| Compound | Symmetry | Theory | Result |
|---|---|---|---|
| SrRh$_{2}$P$_{2}$ | P3$_{2}$21 | SevenNet-l3i5 (machine-learned potential) | Hill shear modulus 28.63 GPa; VRH Young's modulus 79.92 GPa; C11 156.5 GPa; C12 115.3 GPa; C13 104.4 GPa; C33 192.8 GPa |
| SrCaCd | P4/nmm | PET-MAD-S 1.6 (machine-learned potential) | Hill shear modulus 8.23 GPa; VRH Young's modulus 21.87 GPa; C11 24.40 GPa; C12 21.05 GPa; C13 16.07 GPa; C33 37.34 GPa |
| ordered Sn$_{0.5}$Si$_{0.25}$Ge$_{0.25}$Se$_{2}$ | P-1 | DFT (LDA) | Hill shear modulus 20.26 GPa; VRH Young's modulus 51.51 GPa; highest zone-center phonon frequency of the computed cell 353.6 cm⁻¹; Voigt-Reuss-Hill Poisson ratio ν$_{VRH}$ 0.272 |
| TaMo | Fd-3m | PET-OMAD-S (machine-learned potential) | Hill shear modulus 64.32 GPa; VRH Young's modulus 175.9 GPa; C11 330.9 GPa; C12 166.9 GPa; C44 54.64 GPa; Voigt-Reuss-Hill Poisson ratio ν$_{VRH}$ 0.368 |
| BeGePAs | I2$_{1}$2$_{1}$2$_{1}$ | PET-OMat-S (machine-learned potential) | Hill shear modulus 54.09 GPa; VRH Young's modulus 130.7 GPa; Voigt-Reuss-Hill Poisson ratio ν$_{VRH}$ 0.208; longitudinal wave velocity of the polycrystalline aggregate 5.981 km s⁻¹; transverse sound velocity v$_{t}$ of the polycrystalline aggregate 3.631 km s⁻¹; Debye characteristic temperature from elastic data 447.8 K |
| RbLiTeBr$_{6}$ | P312 | DFT (PBEsol) | Hill shear modulus 4.66 GPa; VRH Young's modulus 12.26 GPa; C11 21.37 GPa; C12 9.44 GPa; C13 8.19 GPa |
| In4GaN2Sb3 | R3m | PET-OMat-S (machine-learned potential) | Hill shear modulus 14.02 GPa; VRH Young's modulus 38.27 GPa; C11 58.14 GPa; C12 35.32 GPa; C13 38.34 GPa; C33 97.36 GPa |
| Fr$_{3}$LuF$_{6}$ | I4/m | PET-MAD-S 1.6+D3(BJ) (machine-learned potential) | Hill shear modulus 8.53 GPa; VRH Young's modulus 23.52 GPa; C11 42.84 GPa; C12 29.85 GPa; C13 22.11 GPa; C33 58.17 GPa |
| Sr2PtTeO6 | C2/m | PET-OMAD-S (machine-learned potential) | Hill shear modulus 49.40 GPa; VRH Young's modulus 130.1 GPa; Voigt-Reuss-Hill Poisson ratio ν$_{VRH}$ 0.316; longitudinal wave velocity of the polycrystalline aggregate 5.117 km s⁻¹; transverse sound velocity v$_{t}$ of the polycrystalline aggregate 2.652 km s⁻¹; Debye characteristic temperature from elastic data 366.3 K |
| Na$_{4}$AuIBrCl | P2/m | DFT (PBEsol) | Hill shear modulus 10.78 GPa; VRH Young's modulus 27.52 GPa; highest zone-center phonon frequency of the computed cell 195.6 cm⁻¹; energy of mixing ΔE$_{mix}$ (reference states: Na$_{4}$AuBr$_{2}$Cl and Na$_{4}$AuI$_{2}$Cl, both in space group P2/m) -2.818 meV per atom; Voigt-Reuss-Hill Poisson ratio ν$_{VRH}$ 0.277; longitudinal wave velocity of the polycrystalline aggregate 2.906 km s⁻¹ |
| LuAlBr4Cl2 | C2 | rVV10 | Hill shear modulus 9.02 GPa; VRH Young's modulus 23.30 GPa; highest zone-center phonon frequency of the computed cell 320.6 cm⁻¹; energy of mixing ΔE$_{mix}$ (reference states: LuAlCl$_{6}$ and LuAlBr$_{6}$, both in space group C2) 0.669 meV per atom; Voigt-Reuss-Hill Poisson ratio ν$_{VRH}$ 0.292 |
| ordered AuIn$_{0.5}$Ga$_{0.5}$O$_{2}$ | Pmma | DFT (PBEsol) | Hill shear modulus 44.40 GPa; VRH Young's modulus 121.2 GPa; Voigt-Reuss-Hill Poisson ratio ν$_{VRH}$ 0.365; longitudinal wave velocity of the polycrystalline aggregate 4.558 km s⁻¹; transverse sound velocity v$_{t}$ of the polycrystalline aggregate 2.101 km s⁻¹; Debye characteristic temperature from elastic data 297.7 K |